DFT results

compound, system, theory, remark, result
"V_O with 2 N substituting for 2 adjacent O, near the amorphous SiO2/amorphous InGaZnO4 interface", 0.8 angstroms inside the InGaZnO4 (amorphous) from interface 1, HSE06, one site in one model; a lower structure may be missing; involves a charge at which two N have bonded as N2 or its anion; includes a wider rearrangement of the stack; an unsure charge correction; not checked against measurements, "E_pass (N2 and O2 molecular references, < 0 if exothermic) at EF = E_midgap of amorphous InGaZnO4 4.49 eV"
"V_O with 2 N substituting for 2 adjacent O, near the amorphous HfO2/amorphous InGaZn4O7 interface", 0.6 angstroms inside the InGaZn4O7 (amorphous) from interface 1, HSE06, one site in one model; a nearby site is lower; a lower state of another sort isn't counted; includes a wider rearrangement of the stack; a lower structure may be missing; the defect moves or rebonds away from this site; an unsure charge correction; not checked against measurements, "E_pass (N2 and O2 molecular references, < 0 if exothermic) at EF = E_midgap of amorphous InGaZn4O7 4.71 eV"